Crystal & System & Method & Remark & Fraction of reflected electrons that keep their in-plane wavevector & Fraction of electrons reflected into another band \\
\hline
hcp Ru(11-20) with one adsorbed Al atom per cell & 80 Å² surface cell & r²SCAN & not checked against measurements & 0.68 & 0.49 \\
MnP-type NiSi(010) with one adsorbed Cl atom per cell & 114 Å² surface cell & r²SCAN & not checked against measurements & 0.75 & 0.33 \\
fcc Rh(111) under a thin melt-quenched SiO2 layer & layer of 39 atoms per nm², mean of 2 samples, 100 Å² surface cell & r²SCAN & not checked against measurements; a learned potential made the layer & 0.39 & 0.47 \\
bcc Mo(111) with a thin SiO2 capping layer made by melt-quenching & layer coverage 39 nm⁻², mean over 2 configurations, surface supercell area 155 Å² & r²SCAN & not checked against measurements; a learned potential made the layer & 0.53 & 0.50 \\